First-principles data

We ran rev-vdW-DF2 on the band of the antisymmetric deformation of CH3 bonded to Si (6 modes per cell) at the reacting site after the step Si-H* + SiMe3(NMe2) → Si-SiMe3* + HNMe2 on Si(111) slab with a single H atom adsorbed on every top-layer atom (1.2 nm² cell) (remark: not checked against measurements; the product may have lower forms) and found that its infrared intensity (per cell, field normal to the surface) is 3.5 km/mol.
We ran GGA-PBEsol on the band of the Si-O stretch of OH bonded to Si (mixed with the bend of CH bonded to two C and Hf; motion of the slab's own bonds; the lower in wavenumber of 2 such; 2 modes per cell) at the reacting site after the step O-H* + HfCp(NMe2)3 → O-Hf(C5H5)(NMe2)2* + HNMe2 on α-cristobalite SiO₂(101) with a single-silanol density of 4.9 nm⁻² (1.6 nm² cell) (remark: not checked against measurements; the product may have lower forms; rough, from few k-points) and found that its infrared intensity (per cell, summed over both in-plane directions) is 160 km/mol.
We ran GGA-PBEsol on the band of the bend of OH bonded to two Al (the 4th highest in wavenumber of 4 such; 3 modes per cell) at the reacting site after the step O-H* + Hf(MeCp)2Me(OMe) → O-Hf(MeCp)2(OMe)* + CH4 on hydroxylated α-Al₂O₃(0001) with a bridging OH density of 15.3 nm⁻² (1.4 nm² cell) (remark: not checked against measurements; the product may have lower forms; less sure, as it couples to atoms that were held) and found that its infrared intensity (per cell, field normal to the surface) is 18 km/mol.
When the band of the symmetric N-H stretch of hydrogen-bonded NH2 bonded to N (one mode per cell) at the reacting site after the step N-MoF5* + N2H4 → N-MoF4(NHNH2)* + HF (earlier: MoF6 binds at N-H and loses F as HF; one surface proton had also moved) on (0001) surface of β-Si₃N₄ bearing 6.0 NH₂ and 6.0 NH per square nanometer (1.5 nm² cell) is calculated with r2SCAN+rVV10 (remark: not checked against measurements; the product may have lower forms), the infrared intensity (per cell, field normal to the surface) is 9.3 km/mol.
We ran GGA-PBEsol on the band of the Ge-H stretch of GeH bonded to two Ge and Si (one mode per cell) at the reacting site after the step Si-H* + Hf(NMe2)4 → Si-Hf(NMe2)3* + HNMe2 on Si₀.₅Ge₀.₅(100)-(2×1) at 1 ML H coverage (one H on each dimer atom) (1.2 nm² cell) (remark: not checked against measurements; one random arrangement of the alloy; the product may have lower forms) and found that its infrared intensity (per cell, field normal to the surface) is 18 km/mol.
When the band of the N-H stretch of weakly hydrogen-bonded NH bonded to three Al (6 modes per cell) on AlN(10-10), with one NH2 on each top Al and one H on each top N (0.9 nm² cell) is calculated with r2SCAN+rVV10 (remark: not checked against measurements), the infrared intensity (per cell, field normal to the surface) is 96 km/mol.
When the band of the bend of GeH bonded to three Ge (6 modes per cell) at the reacting site after the step O-H* + HfCl4 → O-HfCl3* + HCl on Ge(100)-(2×1), with one OH and one H on each dimer, and every OH on the same side of the row (1.3 nm² cell) is calculated with rev-vdW-DF2 (remark: not checked against measurements; the product may have lower forms), the infrared intensity (per cell, field normal to the surface) is 2.0 km/mol.